Crystal & Space group & System & Functional & Result \\
\hline
Sc3VO & P4/mmm & - & r²SCAN & average volume per atom 17.6 Å³/atom \\
Au4PCl & C2/m & - & r2SCAN+rVV10 & average volume per atom 22.1 Å³/atom \\
hexagonal MnNiGa & P63/mmc & (10-12)-oriented surface & r²SCAN & vacuum work function 4.52 eV \\
Ba12Fe14O33 & I-4 & - & r2SCAN+U & net magnetic moment μ 0.17 Bohr magnetons per atom \\